Calculated properties

Compound	System	Functional	Remark	¹⁷O QCC (C_Q) [MHz]
low-density non-crystalline InGaZnO₄ (mass density 5.24 g/cm³)	O atom (bonded to 1 In, 1 Ga and 2 Zn; 3.61 Å from the defect) at interstitial H (charge +1; as a hydroxyl; nearest metals Ga at 2.5 Å, Zn at 2.7 Å, In at 2.9 Å, Ga at 3.0 Å and In at 3.0 Å)	HSE06 on r²SCAN geometries	such values missed their lab check; a learned potential made the glass	-3.65